Calculated properties

Within r2SCAN meta-GGA, orthorhombic In9Ni4Gd11 (Cmmm) is found to have a DOS at EF of 0.45 per eV per atom.